Calculated properties

A neutral native tantalum interstitial (Ta(i)) in BaTa3O6 [Cm] (30-atom cell) was studied in DFT-PBE, where its DOS near E_F (about ±0.4 eV) equals 0.300 states/eV per atom.